First-principles data

TiTaSi4 in F222, neutral Si vacancy (10-fold site), 36-atom cell, from the pure elements
functional: DFT (PBE)
remark: doubtful: it includes the strain energy of another functional's geometry
defect formation energy: 2.2 eV